Calculated properties

Compound; Symmetry; Case; Theory; Remark; Result
Ba2PdGa3; Fmmm; -; r2SCAN; -; daylight transmittance of a 10 nm film 43 %
Ba2RhZrO6; Fm-3m; -; r2SCAN; -; "spin-wave stiffness constant D 658 meV Å²; exchange stiffness 1.9 pJ/m"
Li2Sb; P-62c; -; HSE06 with spin–orbit coupling; -; intrinsic Seebeck coefficient along the c axis at 300 K 2 μV K⁻¹
Ba2CuAu6Ga; R-3m; -; r2SCAN; -; "gold electric field gradient (V_zz) -28.0 ×10²¹ V/m²; Au quadrupolar asymmetry parameter η_Q 0.30; absolute value of the nuclear quadrupole coupling constant of gold 371 MHz; highest nuclear quadrupole resonance frequency of gold 188 MHz"
BaRuIrO6; P312; -; r2SCAN; -; "u_rms of O along c at 298 K 0.106 angstrom; rms displacement of O perpendicular to c at 298 K 0.096 angstrom"
GaN/In0.125Al0.6875Ga0.1875N interface, (10−10) orientation, at the in-plane lattice constant of GaN; -; -; HSE06 with spin–orbit coupling; this method failed a lab check: barrier for holes; valence band discontinuity ΔE_v (positive if higher in GaN) 0.324 eV
LuB2 on a GaN(000-1) substrate; -; -; r2SCAN; -; interfacial energy 0.25 J/m^2
TaPtTe5; Cmcm; holes; r²SCAN with spin–orbit coupling; The undoped crystal's own electrons and holes change the coefficient by 10 μV/K or more up to 10²¹ per cm³ at 300 K, up to 10²¹ at 600 K and up to 10²¹ at 900 K, and the second set's often at heavier doping and lower temperature too. Those values hang on the overlap, and on giving electrons and holes the same relaxation time. r2SCAN can close a real gap; "S at carrier concentration 1e+18 cm⁻³ and T = 600 K 6 μV K⁻¹; S at carrier concentration 1e+19 cm⁻³ and T = 600 K 5 μV K⁻¹; S at carrier concentration 1e+20 cm⁻³ and T = 600 K 5 μV K⁻¹; S at carrier concentration 1e+21 cm⁻³ and T = 600 K 1 μV K⁻¹"
Mg2Au2Sn; P4/mbm; -; r2SCAN; -; "gold electric field gradient (V_zz) -8.99 ×10²¹ V/m²; Au quadrupolar asymmetry parameter η_Q 0.86"
Hg(PF6)I; P1; -; r²SCAN+rVV10; -; "mercury electric field gradient (V_zz) -34.2 ×10²¹ V/m²; Hg quadrupolar asymmetry parameter η_Q 0.35; absolute value of the nuclear quadrupole coupling constant of mercury 320 MHz; highest nuclear quadrupole resonance frequency of mercury 163 MHz"
PdCu5Au2; I4/mmm; 197Au Mössbauer spectrum; r2SCAN; -; "quadrupole splitting ΔE_Q of Au -1.14 mm/s; gold electric field gradient (V_zz) -10.2 ×10²¹ V/m²; Au quadrupolar asymmetry parameter η_Q 0.57"
SrFe3Ge2; P63/mmc; -; r²SCAN with spin–orbit coupling; -; "magnetocrystalline anisotropy constant 0.13 MJ/m³; magnetic anisotropy energy (MAE) 0.029 meV per magnetic atom"